First-principles data

DFT-r2SCAN gives interstitial H at the Σ3 (112)[1-10] symmetric tilt grain boundary in diamond-cubic Si (most stable interstitial site, charge +1, one solute atom per 1.45 nm²) (remark: not checked against measurements; no finite-size charge correction) a solute trapping energy relative to an interstitial site in bulk Si, negative if trapped of -0.46 eV.